DFT results

formula & method & interfacial energy [J/m^2] \\
\hline
ScGe contact to CdTe (001) & r2SCAN & 0.15 \\